Calculated properties

compound	functional	remark	0 K thermochemical threshold energy [eV]
the gas-phase dissociative electron attachment e⁻ + MoOCl(NMe2) → MoOCl⁻ + NMe2	CCSD(T)//ωB97X-D3(BJ)	not checked against measurements; some of this molecule's thresholds have a large triples correction; a ground state's spin is unsure	1.89